Task: estimate the HSE06 result for oxygen vacancy in low-density amorphous InGaZnO4 (5.24 g/cm³) (remark: a learned potential made the glass; not checked against measurements).
Answer: standard deviation across samples of the long-range diffusion barrier starting from the lowest-energy site, charge +2 0.23 eV